compound  symmetry  system  method  result
B2 N1 P1  I$\bar{4}$2d  +2% axial strain along [100] at fixed cross-section  r²SCAN  avg. NN distance r$_{NN}$ 1.724 Å; minimum distance from B to its nearest neighbors 1.650 Å; maximum first-shell bond length around boron 1.660 Å
Ba1 Ca1 Sb2 Sn1  Cmc2$_1$  in the BaCaZnSb$_2$ lattice  r²SCAN  avg. NN distance r$_{NN}$ 3.058 Å; Sn-site bond length averaged over the 4 nearest neighbours 3.047 Å
Mo3 Ru1  P2/m  in the Mo$_3$Ag lattice  r²SCAN  avg. NN distance r$_{NN}$ 2.657 Å; Ru-site bond length averaged over the 14 nearest neighbours 2.926 Å
Cu3ZnGa2  P4/mmm  on the lattice of Ir3ZnGa2  r²SCAN  avg. NN distance r$_{NN}$ 2.600 Å; Cu-site bond length averaged over the 8 nearest neighbours 2.610 Å
gallium antimonide-I  -  [001]–[110] shear strain: +2.4%  r²SCAN  avg. NN distance r$_{NN}$ 2.642 Å; minimum distance from Sb to its nearest neighbors 2.642 Å; maximum first-shell bond length around antimony 2.669 Å
SrZrPd2  P4/mmm  -1.5% biaxial strain in the (001) plane, other dimensions held  r²SCAN  avg. NN distance r$_{NN}$ 2.928 Å; minimum distance from Zr to its nearest neighbors 2.802 Å; maximum first-shell bond length around zirconium 2.802 Å
FeB-type hafnium monosilicide  -  +1.5% biaxial strain in (100), no Poisson relaxation  r²SCAN  avg. NN distance r$_{NN}$ 2.606 Å; minimum distance from Si to its nearest neighbors 2.489 Å; maximum first-shell bond length around silicon 2.895 Å
Ga3PAsBi  Imm2  on the lattice of Ga3PAsSb  r²SCAN  avg. NN distance r$_{NN}$ 2.454 Å; Bi-site bond length averaged over the 4 nearest neighbours 2.634 Å
MgInGa4S8  F-43m  -3% uniaxial strain along [111], other dimensions held  r²SCAN  avg. NN distance r$_{NN}$ 2.427 Å; minimum distance from Ga to its nearest neighbors 2.437 Å; maximum first-shell bond length around gallium 2.512 Å
Si1 Ti3 Zn2  P4/mmm  in the Ti$_3$Zn$_2$Ga lattice  r²SCAN  avg. NN distance r$_{NN}$ 2.735 Å; Si-site bond length averaged over the 12 nearest neighbours 2.725 Å
Be1 Se1 Te1 Zn1  Pmm2  +3.6% axial strain along [001] at fixed cross-section  r²SCAN  avg. NN distance r$_{NN}$ 2.415 Å; minimum distance from Te to its nearest neighbors 2.471 Å; maximum first-shell bond length around tellurium 2.626 Å
Ti2Mo2C3  C2/m  on the lattice of Ti2Cr2C3  r²SCAN  avg. NN distance r$_{NN}$ 1.952 Å; Mo-site bond length averaged over the 4 nearest neighbours 2.037 Å
Cs1 H2 Na1 Pd1  I4mm  +1.5% biaxial strain in (001), no Poisson relaxation  r²SCAN  avg. NN distance r$_{NN}$ 2.173 Å; minimum distance from H to its nearest neighbors 1.661 Å; maximum first-shell bond length around hydrogen 1.686 Å
platinum monoboride  Pnma  in the NiB lattice  GGA-PBEsol  avg. NN distance r$_{NN}$ 1.895 Å; Pt-site bond length averaged over the 7 nearest neighbours 2.151 Å
Bi1 Cd1 Li2 Mg1 Sb1  Pmm2  [001]–[100] shear strain: +3.6%  HSE  avg. NN distance r$_{NN}$ 2.875 Å; minimum distance from Bi to its nearest neighbors 2.875 Å; maximum first-shell bond length around bismuth 2.981 Å
Ge8 Pb3 Si5  R3m  in the Sn$_3$Si$_5$Ge$_8$ lattice  r²SCAN  avg. NN distance r$_{NN}$ 2.425 Å; Pb-site bond length averaged over the 4 nearest neighbours 2.619 Å